First-principles data

Crystal, System, Method, Remark, Valence band maximum relative to the vacuum above [eV], Conduction band minimum relative to the vacuum above [eV]
vertical stack of 4 WS2 monolayers arranged as AbA CaC AbA BaB, "sites lettered from the bottom, anions in capitals", DFT-LDA, not checked against measurements, -5.334, -4.330
AbA-BcB-AbA-BaB-AcA-stacked 5-layer WSe2, "sites lettered from the bottom, anions in capitals", optB86b-vdW, not checked against measurements, -5.084, -4.013